First-principles data

- Mg3ZnHg2O6 (C2): MACE-MPA-0 (machine-learned potential) ΔHf -1.73 eV/atom
- TaW (Cmmm): r²SCAN ΔHf -0.06 eV/atom
- ScInAlGaO6 (Cm): SCAN (remark: doubtful: it includes the strain energy of another functional's geometry) ΔHf -2.80 eV/atom
- BaSnPCl (R3m): LAK (remark: doubtful: it includes the strain energy of another functional's geometry) ΔHf -1.31 eV/atom
- ScGa2Al3N6 (C2/m): PET-OMat-S (machine-learned potential) ΔHf -0.94 eV/atom
- BeFeNi2 (P4/mmm): SevenNet-0 (machine-learned potential) ΔHf -0.21 eV/atom
- TiRuV2O6 (R3): PBE ΔHf -2.08 eV/atom
- TlBiSSe (C2/m): PBE ΔHf -0.43 eV/atom
- LiAg3Mg2C4O12 (P1): PBEsol ΔHf -1.52 eV/atom
- CuYOS (R3m): PBEsol ΔHf -1.95 eV/atom
- LaZn2Pt3 (Cmmm): PBEsol ΔHf -0.77 eV/atom
- WMo3Te8 (Pm): SCAN (remark: doubtful: it includes the strain energy of another functional's geometry) ΔHf -0.19 eV/atom
- Hf2ZrS6 (C2/m): LDA (remark: doubtful: it includes the strain energy of another functional's geometry) ΔHf -1.71 eV/atom
- TiTaCN (R3m): LDA (remark: doubtful: it includes the strain energy of another functional's geometry) ΔHf -1.33 eV/atom
- ZrPtSe4 (P2/m): r²SCAN (remark: doubtful: it includes the strain energy of another functional's geometry) ΔHf -0.89 eV/atom
- Co4HfZrSi3Ge (Amm2): PBEsol ΔHf -0.77 eV/atom
- Ti2CN (R-3m): PBEsol (remark: doubtful: it includes the strain energy of another functional's geometry) ΔHf -1.60 eV/atom
- MgCd3O4 (Pm-3m): MACE-MPA-0 (machine-learned potential) ΔHf -1.49 eV/atom
- NaMoO2 (R-3m): PBEsol ΔHf -1.76 eV/atom
- MgZr (R-3m): r²SCAN ΔHf 0.07 eV/atom
- WTiNb2O8 (Pm): PBEsol ΔHf -2.59 eV/atom
- Cu2AlN2I (I-4m2): PET-OMAD-S (machine-learned potential) ΔHf -0.06 eV/atom
- In8TeSSe6 (Cm): PBE+D3(BJ) ΔHf -0.46 eV/atom
- BiSbSeTe2 (P2/m), two-dimensional (2D) nanosheet, 1L: r2SCAN+D3(BJ) ΔHf -0.21 eV/atom